{"formula": "amorphous 1:1:2 indium-gallium-zinc oxide", "case": "O atom (of a hydroxyl; neighbours Zn at 1.96 Å (which has 4 O), In at 2.13 Å (5 O); H at 0.979 Å; 0.98 Å from the defect) at interstitial H (charge +1; as a hydroxyl; nearest metals Zn at 2.3 Å, In at 2.5 Å, Zn at 2.6 Å, In at 2.7 Å and Zn at 3.2 Å)", "xc": "LAK ΔSCF on r2SCAN geometries", "remark": "a learned potential made the glass; without the cell's charged background, about 0.2 eV higher per unit of positive charge", "O 1s BE shift vs. mean O BE of the defect-free film [eV]": 0.96}
{"formula": "hydroxylated α-Al2O3(0001), with 15.3 bridging OH per nm²", "case": "surface O atom (bonded to H and 2 Al, and to Ta of the adsorbate; donating 2 H bonds to O; level with the adsorbate-free surface's top heavy atom; O-Al 1.88 to 2.02 Å, O-adsorbate Ta 2.30 Å) beside the adsorbed product of the step O-H* + TaCl5 → O-TaCl4* + HCl, coverage 0.73 per nm²", "xc": "r2SCAN on r2SCAN+rVV10 geometries", "remark": "the product may have lower forms", "O Bader charge (ground state) [e]": -1.45, "Q_Bader of O (final state, incl. core-hole charge) [e]": -0.94}